Simulation summary

[DFT (LDA)] Ge-doped rutile TiO2 (7 Ge replacing Ti in 8 formula units), single quasirandom configuration, fully relaxed at zero pressure (remark: not checked against measurements): formation energy ΔEf with respect to 0.125 TiO2 + 0.875 GeO2, both in the rutile structure = 40.3 meV per formula unit